First-principles data

PET-OMAD-S (machine-learned potential) predicts that SSe3Sn2 (P-3m1, #164) (remark: doubtful: it includes the strain energy of another functional's geometry) has a formation energy of -0.16 eV/atom.
PBE gives GeSi2N4 (Pm) a formation energy of -0.68 eV/atom.
SevenNet-0 (machine-learned potential) gives Al3CuLa (I4mm, #107) a formation energy of -0.50 eV/atom.
MACE-MPA-0 (machine-learned potential) predicts that C4HfNbW2 (Pmm2, #25) has a formation energy of -0.18 eV/atom.
PBEsol gives Cl4LiNa3 (P-43m, #215) a formation energy of -1.77 eV/atom.
PET-OMat-S (machine-learned potential) predicts that GePt2SiTi2 (P-4m2, #115) has a formation energy of -0.91 eV/atom.
PBE predicts that In3Lu (Pm-3m, #221) has a formation energy of -0.32 eV/atom.
r²SCAN predicts that Hg5MgS3Se3 (P3m1, #156) (remark: doubtful: it includes the strain energy of another functional's geometry) has a formation energy of -0.44 eV/atom.
PBEsol gives AlCW2 (R-3m, #166) a formation energy of 0.02 eV/atom.
PBEsol predicts that delta2-molybdenum mononitride has a formation energy of -0.61 eV/atom. Measurements on MoN (phase not stated) find a formation enthalpy of -70 kJ/mol, or -0.363 eV/atom.
PBE gives TmFe6Si6 (Cmcm) a formation energy of -0.49 eV/atom.
PET-OMat-S (machine-learned potential) predicts that As2Ga2InP (P3m1, #156) has a formation energy of -0.28 eV/atom.
r²SCAN predicts that As5Ga5InSb (P3m1, #156) (remark: doubtful: it includes the strain energy of another functional's geometry) has a formation energy of -0.38 eV/atom.
PBEsol gives Mg4O9Sb2 (P-3c1, #165) (remark: doubtful: it includes the strain energy of another functional's geometry) a formation energy of -2.27 eV/atom.
PBE predicts that BiEu3P (P-6m2, #187) has a formation energy of -0.77 eV/atom.
PBEsol gives Li2O6TeTi (R3, #146) a formation energy of -2.03 eV/atom.
LAK predicts that N4PbSi2 (I-42d, #122) (remark: doubtful: it includes the strain energy of another functional's geometry) has a formation energy of -0.36 eV/atom.
PBE gives Mg2SSe (P3m1, #156) (remark: doubtful: it includes the strain energy of another functional's geometry) a formation energy of -1.34 eV/atom.
PET-MAD-S 1.6 (machine-learned potential) predicts that InCuS (Pma2) (remark: doubtful: it includes the strain energy of another functional's geometry) has a formation energy of -0.18 eV/atom.
LDA gives Co5Ge3Ni3Si (P3m1, #156) (remark: doubtful: it includes the strain energy of another functional's geometry) a formation energy of -0.32 eV/atom.
WC gives FeO6Sr2Ta (P4/mmm, #123) a formation energy of -2.90 eV/atom.
LDA predicts that N2ScY (P4/mmm, #123) has a formation energy of -2.11 eV/atom.
MACE-MPA-0 (machine-learned potential) predicts that Ni3Ru4 (I4/mmm) has a formation energy of 0.12 eV/atom.
rev-vdW-DF2 predicts that ReS4Sn (P2/m, #10) has a formation energy of -0.40 eV/atom.
PET-OMat-S (machine-learned potential) gives CoRu3Si8 (R-3m, #166) a formation energy of -0.32 eV/atom.
PET-MAD-S 1.6 (machine-learned potential) predicts that AsBaCd2P (P4mm, #99) has a formation energy of -0.65 eV/atom.
LDA gives CGe5Si5Zr (Cm, #8) (remark: doubtful: it includes the strain energy of another functional's geometry) a formation energy of 0.07 eV/atom.
MACE-MPA-0 (machine-learned potential) gives Sn4Te5Zn (I4/mmm, #139) a formation energy of -0.27 eV/atom.
PBE predicts that Ti2Ta2Ni2C (I-4m2) has a formation energy of -0.48 eV/atom.
WC gives Cd2Mn2SeTe3 (P3m1, #156) a formation energy of -0.17 eV/atom.
PBEsol gives LaCoAl4 (Pmma) a formation energy of -0.53 eV/atom.
PET-OMat-S (machine-learned potential) predicts that TaN (P-62m) has a formation energy of -1.19 eV/atom. In the lab, TaN (hexagonal) shows a formation enthalpy of -251 kJ/mol (298 K).